According to rev-vdW-DF2, gallium ad-atom on a single freestanding sheet of 2H-phase WSe2 has a stable defect charge q (E_F = midgap) of 1 e.